DFT results

At the LDA level, the (110) surface plane of Nb2MoNi intermetallic (P4/mmm) (film thickness 9.1 Å) (remark: doubtful: it includes the strain energy of another functional's geometry) shows a surface energy per unit area of 2.54 J m⁻². At the r²SCAN level, the (100) surface plane of ZrNi2In5 intermetallic (I4/mmm) (film thickness 6.5 Å) shows a mean distance to the closest neighbouring atom of 2.703 Å, a height difference between the highest and lowest nuclei in the film of 4.936 Å and a shortest nearest-neighbor distance of 2.475 Å. At the r²SCAN level, Re replacing Pb in PbO2 (lead oxide) (Pnma) (on 1 of 8 sublattice sites) shows a D(E) averaged from about 0.4 eV below to about 0.4 eV above E_F of 0.086 states/eV per atom. According to HSE, Ba replacing Ti (6-fold site) in Ti3C2Si MAX phase (on 1 of 24 sublattice sites) has a D(E) averaged from about 0.4 eV below to about 0.4 eV above E_F of 0.262 states/eV per atom. According to GGA-PBEsol, the (001) surface plane of TaSn intermetallic (P213) (film thickness 13.5 Å) has a WF of 4.21 eV. At the r²SCAN level, the (010) surface of Hf3Mo2Pd (Cmmm) (6.9 Å film) shows a mean distance to the closest neighbouring atom of 2.802 Å, a height difference between the highest and lowest nuclei in the film of 4.571 Å and a shortest nearest-neighbor distance of 2.785 Å. At the r2SCAN+rVV10 level, Hf2ZrPd4As4 (hafnium zirconium palladium arsenide) (I-42m) shows a calculated E_g of 0.62 eV. At the LDA (VWN) level, O replacing N (site 1 of 4) in ordered Hf0.125Zr0.875N (P-6m2) (12.5% O-doped) shows a D(E) averaged from about 0.4 eV below to about 0.4 eV above E_F of 0.303 states/eV per atom. At the SOGGA level, the (10-10) surface plane of Sr6Pt2Au intermetallic (P-31m) (film thickness 12.9 Å) (remark: doubtful: it includes the strain energy of another functional's geometry) shows a surface energy per unit area of 0.69 J m⁻². At the HSEsol level, the (11-20) surface plane of YNi2CuGa4 intermetallic (R-3m) (film thickness 8.1 Å) (remark: doubtful: it includes the strain energy of another functional's geometry) shows a surface energy per unit area of 1.43 J m⁻². At the r²SCAN level, Re replacing Ga in Ga2ZnO4 spinel (6.25% Re-doped) shows an a of 8.360 Å, an average distance from the impurity site to the 6 nearest atoms of 2.073 Å and a volume change per atom of 1.136 %. At the PET-OMat-S+D3(BJ) (machine-learned potential) level, a neutral Al-on-Pb antisite (site 2 of 2) in NaAlPb2O6 (sodium aluminum lead oxide) (R3) (40-atom supercell, referenced to the pure elements) shows a formation energy E_f of -2.79 eV. According to EAM (force field), Ni3PtCu12 intermetallic (Im-3m) has an incompressibility of 134 GPa. At the r²SCAN level, Co3Ni intermetallic (Pm-3m) shows a D(E) averaged from about 0.2 eV below to about 0.2 eV above E_F of 0.756 states/eV per atom, a degree of spin polarisation around E_F of -66.69 % and a maximum local spin moment of 1.966 Bohr magnetons. According to HISS, the (110) Sn2PbS2Se surface (Cmc21) (film thickness 5.7 Å) has a calculated minimum vertical band gap of 2.656 eV. According to HSE, CsRbPb2Bi2 (Imm2) has a calculated minimum vertical band gap of 1.077 eV. At the HSE level, Mg2InN (magnesium indium nitride) (P63/mmc) (remark: doubtful: it includes the strain energy of another functional's geometry) shows an E_form of -0.46 eV atom⁻¹. According to HSE, HfIrCuAl (F-43m) (remark: doubtful: it includes the strain energy of another functional's geometry) has an E_form of -0.75 eV atom⁻¹. At the GGA-PBEsol level, Sn replacing Ni in MgNi2O4 (magnesium nickel oxide) (Cmcm) (on 1 of 12 sublattice sites) shows a D(E) averaged from about 0.4 eV below to about 0.4 eV above E_F of 0.377 states/eV per atom, a degree of spin polarisation around E_F of 2.64 %, a total magnetic moment per cell of 8.354 Bohr magnetons and a maximum local spin moment of 0.894 Bohr magnetons. At the PET-OMat-S (machine-learned potential) level, the (11-20) surface plane of Ba2Pt6GaAs (barium platinum gallium arsenide) (R-3m) (film thickness 6.7 Å) shows a surface energy per unit area of 0.76 J m⁻². At the r²SCAN level, Bi substituting for Co in B20 CoSi (P213) (1 in 16) shows a ΔE_sub of 8.59 eV. At the GGA-PBEsol level, La6SbBi2As3 (C2) shows a crystallographic density D_x of 7.020 g/cm³, a mean distance to the closest neighbouring atom of 3.087 Å, an a of 7.740 Å, a length of lattice vector b of 13.42 Å, a c lattice constant of 7.734 Å and a ∠(a, c) of the conventional cell of 109.8 degrees. At the r²SCAN level, In4Ga3BP8 (P2) shows an a of 5.538 Å, a length of lattice vector b of 11.19 Å and a c lattice constant of 5.563 Å. At the r²SCAN level, MoKCs2Br4Cl2 (I4/mmm) (remark: doubtful) shows an average electron effective mass of 1.79 mₑ.